| Compound | Space group | Method | Calculated E_gap [eV] |
|---|---|---|---|
| hexagonal MgCdCu₃Sn | P6₃mc | WC | 0.0 |
| rhombohedral B₅N₂P₂Sb | R3m | HSE06 hybrid DFT | 0.0 |
| hexagonal Ca₄PdCuZn₂ | P6̄m2 | HSE03 | 0.0 |
| trigonal Nb₃Mn₅Co₃Al | P3m1 | HSEsol | 0.0 |